Calculated properties

At the HSE06@PBE level, the (110) surface plane of chalcopyrite cadmium tin diphosphide (thickness t = 8.3 Å) shows an E_vac − E_VBM of 5.65 eV.
According to GGA-PBEsol, TaCo2Al (P4/mmm) has an electronic density of states near the Fermi level (within about 0.2 eV) of 0.720 states/eV per atom and an average v_F of 3.742 10⁵ m/s.
According to PET-MAD-S 1.6 (machine-learned potential), LaLuY2N3F3 (Pm) has a highest Γ-point phonon frequency of the simulation cell of 654.7 cm⁻¹.
At the PET-OMAD-S (machine-learned potential) level, ordered Sn0.5Si2Ge0.5C2 (Cm) shows an atomic volume of 13.0 Å3/atom.
According to HSE06@PBE, the (001) surface plane of monoclinic GaAlO3 (thickness t = 5.5 Å) has an E_vac − E_VBM of 8.32 eV.
At the GGA-PBE level, the (11-20) surface plane of FeNiTe2 (P-3m1) (thickness t = 7.8 Å) (remark: doubtful: it includes the strain energy of another functional's geometry) shows a surface energy γ of 0.27 J/m².
At the SevenNet-0 (machine-learned potential) level, the (111) surface plane of VZn3 (Pm-3m) (thickness t = 4.3 Å) shows a surface energy γ of 1.05 J/m².
According to GGA-PBEsol, fluorine incorporated on the oxygen sublattice (F_O) (3-fold site) in polar orthorhombic zirconium(IV) oxide (12.5% F-doped) (remark: doubtful) has a total magnetic moment per cell of 0.998 Bohr magnetons and a max. atomic spin moment m_s of 0.184 Bohr magnetons.